DFT results

According to r2SCAN-L, a neutral B interstitial (B_i) in ordered ZrTa0.5Nb0.5N2 (P3m1) (32-atom cell, from the pure elements) (remark: doubtful: it includes the strain energy of another functional's geometry) has a formation enthalpy of 4.11 eV.

According to HSE, a neutral missing Pb atom (v_Pb) (site 2 of 4) in Pb7HgTe8 (Pmmm) (32-atom cell, from the pure elements) (remark: doubtful: it includes the strain energy of another functional's geometry) has a formation enthalpy of 2.40 eV.

According to rev-vdW-DF2, a neutral Ca-on-Al antisite defect (Ca_Al) in Ca2PtAl3 (R-3m) (24-atom cell, from the pure elements) (remark: doubtful: it includes the strain energy of another functional's geometry) has a formation enthalpy of 1.76 eV.

At the HSE level, a neutral Mg vacancy (11-fold site) in BaMg6Zn4 (P-6m2) (33-atom cell, from the pure elements) (remark: doubtful: it includes the strain energy of another functional's geometry) shows a formation enthalpy of 1.27 eV.

At the revTPSS level, a neutral Si vacancy in YbRu2Si2 (I4/mmm) (25-atom cell, from the pure elements) (remark: doubtful: it includes the strain energy of another functional's geometry) shows a formation enthalpy of 4.84 eV.

According to HSE, a neutral missing Pd atom (v_Pd) (site 2 of 4) in MgHf2Pd9 (P4/mmm) (24-atom cell, from the pure elements) (remark: doubtful: it includes the strain energy of another functional's geometry) has a formation enthalpy of 2.24 eV.

At the GGA-PBEsol level, a neutral Ta-on-W antisite (site 2 of 2) in TaW4N5 (P-6m2) (40-atom cell, from the pure elements) shows a formation enthalpy of -2.15 eV.

According to MACE-MPA-0 (machine-learned potential), a neutral Hf vacancy in HfMnIr2 (Fm-3m) (32-atom cell, from the pure elements) has a formation enthalpy of 4.13 eV.

According to r2SCAN+SOC, a neutral missing vanadium atom (Va_V) (next to 8 Ru and 6 V) in V5Ru6Si (Cmmm) (36-atom cell, from the pure elements) has a formation enthalpy of 1.29 eV.

According to LDA, a neutral missing Si atom (v_Si) (site 2 of 8) in SnGe2Si4 (R3m) (42-atom cell, from the pure elements) (remark: doubtful: it includes the strain energy of another functional's geometry) has a formation enthalpy of 1.71 eV.

At the HSE level, a neutral Al-on-Rh antisite in Hf2RhAl3 (R-3m) (24-atom cell, from the pure elements) (remark: doubtful: it includes the strain energy of another functional's geometry) shows a formation enthalpy of 1.69 eV.

At the PET-OMat-S+D3(BJ) (machine-learned potential) level, a neutral Se-on-S antisite defect (Se_S) (site 1 of 2) in ordered CdS0.6Se0.4 (C2) (30-atom cell, from the pure elements) shows a formation enthalpy of 0.28 eV.

According to MACE-MPA-0 (machine-learned potential), a neutral O interstitial (O_i) in KMgAuSe2 (P2/c) (30-atom cell, from the pure elements) has a formation enthalpy of -1.33 eV.

According to rMS-RPBEl, a neutral missing Cu atom (v_Cu) in Pt5Cu3 (R-3m) (32-atom cell, Cu-rich) (remark: doubtful: it includes the strain energy of another functional's geometry) has a formation enthalpy of 1.34 eV.

At the LDA level, a neutral S-on-Te antisite defect (S_Te) (site 1 of 5) in Ge7S2Te5 (Cm) (56-atom cell, from the pure elements) (remark: doubtful: it includes the strain energy of another functional's geometry) shows a formation enthalpy of -0.14 eV.

At the GGA-PBEsol level, a neutral missing Zn atom (v_Zn) (site 2 of 2) in Sr2AuZn3 (Fmmm) (36-atom cell, from the pure elements) shows a formation enthalpy of 0.70 eV.

At the r2SCAN+D3(BJ)-ATM level, a neutral Li interstitial (Li_i) in ordered In0.25Ga0.75P0.5As0.5 (Amm2) (32-atom cell, from the pure elements) shows a formation enthalpy of 0.39 eV.

According to HSE06+D3(BJ), a neutral Cl vacancy in VCl3 (P-31m) (24-atom cell, V-rich) (remark: doubtful: it includes the strain energy of another functional's geometry) has a formation enthalpy of 0.79 eV.

According to GGA-PBEsol, a neutral H interstitial (H_i) in AuNbS3 (Cmcm) (30-atom cell, from the pure elements) has a formation enthalpy of 0.49 eV.

According to MACE-MPA-0 (machine-learned potential), a neutral missing Nb atom (v_Nb) (site 1 of 5) in Nb14MoIn (P4/mmm) (32-atom cell, from the pure elements) has a formation enthalpy of 2.51 eV.

According to vdW-DF2, a neutral missing Zn atom (v_Zn) (next to 4 Te) in ordered Cd0.5Zn0.5S0.625Te0.375 (P3m1) (48-atom cell, from the pure elements) (remark: doubtful: it includes the strain energy of another functional's geometry) has a formation enthalpy of 0.56 eV.

According to PET-MAD-S 1.6 (machine-learned potential), a neutral missing Te atom (v_Te) (site 2 of 2) in ordered Cd0.875Hg0.125S0.75Te0.25 (P3m1) (48-atom cell, from the pure elements) has a formation enthalpy of 1.75 eV.

At the MACE-MPA-0 (machine-learned potential) level, a neutral Cu-on-Al antisite defect (Cu_Al) in PdCuAl2 (P4/mmm) (32-atom cell, from the pure elements) shows a formation enthalpy of 0.27 eV.

At the MACE-MPA-0 (machine-learned potential) level, a neutral Pt-on-Co antisite defect (Pt_Co) (next to 2 Co, 8 Cu and 2 Pt) in Co2PtCu5 (Cmmm) (32-atom cell, from the pure elements) shows a formation enthalpy of -0.64 eV.

At the LDA level, a neutral N interstitial (N_i) in TaPt4 (C2/m) (30-atom cell, Pt-rich) (remark: doubtful: it includes the strain energy of another functional's geometry) shows a formation enthalpy of 0.05 eV.

According to GGA-PBEsol, a neutral missing N atom (v_N) (next to 3 Hf and 3 Zr) in Hf6ZrC3N4 (C2/m) (42-atom cell, from the pure elements) has a formation enthalpy of 3.43 eV.

According to rVV10, a neutral S vacancy (site 3 of 5) in Hf5S5Se3Te2 (Cm) (30-atom cell, from the pure elements) has a formation enthalpy of 4.23 eV.

According to GGA-PBEsol, a neutral missing Ti atom (v_Ti) in Ti2CGe MAX phase (32-atom cell, from the pure elements) (remark: doubtful) has a formation enthalpy of 4.77 eV.

According to SevenNet-l3i5 (machine-learned potential), a neutral Fe vacancy (7-fold site) in ScMo2Fe9 (R-3m) (36-atom cell, from the pure elements) has a formation enthalpy of 1.09 eV.

According to BEEF-vdW, a neutral missing Au atom (v_Au) (next to 1 Co, 1 Cu and 6 Sn) in CoAu2Cu3Sn6 (P3m1) (36-atom cell, from the pure elements) (remark: doubtful: it includes the strain energy of another functional's geometry) has a formation enthalpy of 0.66 eV.

According to GGA-PBEsol, a neutral missing O atom (v_O) in inverse perovskite Rb3AuO (40-atom cell, from the pure elements) (remark: doubtful) has a formation enthalpy of 2.23 eV.

At the r²SCAN level, the neutral O self-interstitial (O_i) in BaUSi2O8 (Cmcm) (24-atom cell, from the pure elements) (remark: doubtful: it includes the strain energy of another functional's geometry) shows a formation enthalpy of 3.08 eV.